Mo4Se3S5 [Cm] by LDA (remark: doubtful) -> electron band mass 0.64 m_e